First-principles data

AuHSe (space group P1̄) was studied in rev-vdW-DF2, where its mean atomic volume equals 20.5 Å^3/atom.